Simulation summary

pseudocubic Si3P4 (space group P-43m) by GGA-PBEsol → B0 74 GPa
Al2OTe2 (space group #44) by r2SCAN meta-GGA → B0 20 GPa
CoNi4 (space group #87) by DFT-LDA → B0 258 GPa
Ag4CuAuBi2Te8 (space group #119) by PET-OMat-S (machine-learned potential) → B0 37 GPa
ordered YTe0.5S0.5 (space group #160) by HSE06 hybrid DFT → B0 80 GPa
NbRh2 (space group #139) by HSE06 hybrid DFT → B0 243 GPa
CoCu4In7 (space group #35) by MACE-MPA-0 (machine-learned potential) → B0 61 GPa
Co4CuIn (space group #216) by GGA-PBEsol → B0 158 GPa
Ir7Sn (space group #225) by GFN1-xTB (tight binding) → B0 228 GPa
MgLu2SiO6 (space group R-3) by GGA-PBEsol → B0 158 GPa
ordered Sr0.5Ca0.5Se2 (space group #12) by MACE-MPA-0 (machine-learned potential) → B0 31 GPa
Tl2Se (space group P-3m1) by GGA-PBEsol → B0 22 GPa
SrZn3Ga (space group I4mm) by PET-OMAD-S (machine-learned potential) → B0 55 GPa
NbRu5Ge4 (space group #123) by GGA-PBEsol → B0 246 GPa
Sr2GeO4 (space group I4/mmm) by r2SCAN meta-GGA → B0 133 GPa
MgRhNiIn (space group #216) by r2SCAN meta-GGA → B0 139 GPa